the reaction Ir(acac)(CO)2(g) + 4 Al(CH3)3(g) → IrAl3(s) + AlH2(acac)(g) + 4 C2H2(g) + 2 CO(g) + 5 H2(g) + 4 CH4(g) (acac: acetylacetonate) was studied in ωB97M-V with measured sublimation enthalpies and rev-vdW-DF2's formation energy of the solid (remark: this method missed its lab check), where its reaction enthalpy at 298 K equals 6.34 eV. Within ωB97M(2) with measured sublimation enthalpies, the reaction Mo(CH2CHCH2)Cp(CO)2(g) + 6 O3(g) → Mo(s) + 10 CO2(g) + 5 H2(g) (remark: the same calculation in ωB97M-V missed its lab check) is found to have a reaction enthalpy at 298 K of -49.48 eV. Within CCSD(T) with measured sublimation enthalpies and rev-vdW-DF2's formation energy of the solid, the reaction 3 MoH2Cp2(g) + 1/2 Si2H6(g) → Mo3Si(s) + 6 CpH(g) + 3/2 H2(g) is found to have a reaction enthalpy at 298 K of -1.77 eV. Within ωB97M(2) with measured sublimation enthalpies, the reaction Ir(MeCp)(chd)(g) + 41/3 O2(g) → Ir(s) + 12 CO2(g) + 25/6 H2(g) + 10/3 H2O(g) (chd: 1,3-cyclohexadiene) (remark: the same calculation in ωB97M-V missed its lab check) is found to have a reaction enthalpy at 298 K of -57.73 eV. Within CCSD(T) with measured sublimation enthalpies and rev-vdW-DF2's formation energy of the solid, the reaction RhH(PF3)4(g) + AlCl3(g) + H2(g) → RhAl(s) + 4 PF3(g) + 3 HCl(g) is found to have a reaction enthalpy at 298 K of 2.89 eV. Within ωB97M(2) with measured sublimation enthalpies and rev-vdW-DF2's formation energy of the solid, the reaction Ta(N(CH3)2)5(g) + 4 SiH3Cl(g) → TaSi2(s) + 2 SiH2Cl2(g) + 5 CH3NCH2(g) + 13/2 H2(g) (remark: the same calculation in ωB97M-V missed its lab check) is found to have a reaction enthalpy at 298 K of 4.77 eV. Within ωB97M-V with measured sublimation enthalpies and rev-vdW-DF2's formation energy of the solid, the reaction Co(CO)3(NO)(g) + 2 SiH4(g) → CoSi2(s) + 3 CO(g) + 4 H2(g) + NO(g) (remark: this method missed its lab check) is found to have a reaction enthalpy at 298 K of -1.21 eV. Within ωB97M(2) with measured sublimation enthalpies and rev-vdW-DF2's formation energy of the solid, the reaction MoCl4(g) + 4 SiH3Cl(g) → MoSi2(s) + 2 SiCl4(g) + 6 H2(g) (remark: the same calculation in ωB97M-V missed its lab check) is found to have a reaction enthalpy at 298 K of -5.44 eV. Within CCSD(T) with measured sublimation enthalpies, the reaction RuCp2(g) + 1/3 (CH3)3CNH2(g) → Ru(s) + 2 CpH(g) + 1/3 CH3CCH(g) + 1/3 HCN(g) is found to have a reaction enthalpy at 298 K of 2.02 eV. Within ωB97M(2) with measured sublimation enthalpies and rev-vdW-DF2's formation energy of the solid, the reaction WO2Cl2(g) + 5 SiH3CH3(g) → WSi2(s) + SiCl2(g) + 2 SiO(g) + 15/2 H2(g) + 5 CH3(g) (remark: the same calculation in ωB97M-V missed its lab check) is found to have a reaction enthalpy at 298 K of 12.60 eV. Within ωB97M(2) with measured sublimation enthalpies and rev-vdW-DF2's formation energy of the solid, the reaction IrCp(CO)2(g) + 3/2 Al(CH3)2Cl(g) → IrAl(s) + 1/2 AlCl3(g) + CpH(g) + 3/2 C2H2(g) + 2 CO(g) + 5/2 H2(g) (remark: the same calculation in ωB97M-V missed its lab check) is found to have a reaction enthalpy at 298 K of 4.38 eV. the reaction RuH2(PF3)4(g) + 1/2 [AlCl3]2(g) + 1/2 H2(g) → RuAl(s) + 4 PF3(g) + 3 HCl(g) was studied in CCSD(T) with measured sublimation enthalpies and rev-vdW-DF2's formation energy of the solid, where its reaction enthalpy at 298 K equals 4.84 eV. the reaction RhF6(g) + 3 chd(g) → Rh(s) + 3 C6H6(g) + 6 HF(g) (chd: 1,3-cyclohexadiene) was studied in ωB97M(2) with measured sublimation enthalpies (remark: the same calculation in ωB97M-V missed its lab check), where its reaction enthalpy at 298 K equals -10.51 eV. Within CCSD(T) with measured sublimation enthalpies, the reaction 5 Al(C2H5)3(g) + TaF5(g) → Ta(s) + 5 Al(C2H5)2F(g) + 5/2 C2H4(g) + 5/2 C2H6(g) is found to have a reaction enthalpy at 298 K of -1.90 eV. the reaction Ti(N(CH3)2)2Cl2(g) + 11/3 [Al(CH3)2Cl]2(g) + 9/2 H2(g) → Al3Ti(s) + 11/3 Al(CH3)Cl2(g) + 2/3 AlCl3(g) + 2 CH3NCH2(g) + 11 CH4(g) was studied in ωB97M(2) with measured sublimation enthalpies and rev-vdW-DF2's formation energy of the solid (remark: the same calculation in ωB97M-V missed its lab check), where its reaction enthalpy at 298 K equals 0.95 eV. the reaction WBr5(g) → W(s) + 5/2 Br2(g) was studied in ωB97M-V with measured sublimation enthalpies (remark: this method missed its lab check), where its reaction enthalpy at 298 K equals 2.52 eV. the reaction Pt(acac)2(g) + 3 SiH2I2(g) → PtSi(s) + 2 CH3C(O)CHCCH2(g) + 2 SiI2(g) + H2(g) + 2 H2O(g) + 2 HI(g) (acac: acetylacetonate) was studied in ωB97M-V with measured sublimation enthalpies and rev-vdW-DF2's formation energy of the solid (remark: this method missed its lab check), where its reaction enthalpy at 298 K equals 4.16 eV. Within ωB97M-V with measured sublimation enthalpies and rev-vdW-DF2's formation energy of the solid, the reaction Sc(Me-amd)Cp2(g) + 2 [AlI3]2(g) + 5 H2(g) → Al3Sc(s) + AlCp(g) + CpH(g) + CH3NCCH2(g) + HCN(g) + 12 HI(g) (Me-amd: N,N'-dimethylacetamidinate) (remark: this method missed its lab check) is found to have a reaction enthalpy at 298 K of 19.50 eV. the reaction TiCl4(g) + 3 SiH2Cl2(g) → TiSi(s) + 2 SiCl2(g) + 6 HCl(g) was studied in ωB97M-V with measured sublimation enthalpies and rev-vdW-DF2's formation energy of the solid (remark: this method missed its lab check), where its reaction enthalpy at 298 K equals 6.46 eV. Within CCSD(T) with measured sublimation enthalpies and rev-vdW-DF2's formation energy of the solid, the reaction Ru(EtCp)2(g) + SiHCl3(g) → RuSi(s) + 2 cyclo[C(CHCH3)CHCHCHCH](g) + 3 HCl(g) is found to have a reaction enthalpy at 298 K of 3.69 eV. the reaction [NiCl2]2(g) + 7/5 Si2H6(g) → Ni2Si(s) + 2/5 SiHCl3(g) + 7/5 SiCl2(g) + 4 H2(g) was studied in ωB97M(2) with measured sublimation enthalpies and rev-vdW-DF2's formation energy of the solid (remark: the same calculation in ωB97M-V missed its lab check), where its reaction enthalpy at 298 K equals -3.83 eV. the reaction [RuCl2(CO)3]2(g) + 5 SiH4(g) → Ru2Si3(s) + 2 SiCl2(g) + 6 CO(g) + 10 H2(g) was studied in ωB97M(2) with measured sublimation enthalpies and rev-vdW-DF2's formation energy of the solid (remark: the same calculation in ωB97M-V missed its lab check), where its reaction enthalpy at 298 K equals 1.40 eV. the reaction Ti(N(CH3)2)4(g) + Si2Cl6(g) + H2(g) → TiSi2(s) + 4 CH3NCH2(g) + 6 HCl(g) was studied in CCSD(T) with measured sublimation enthalpies and rev-vdW-DF2's formation energy of the solid, where its reaction enthalpy at 298 K equals 8.32 eV.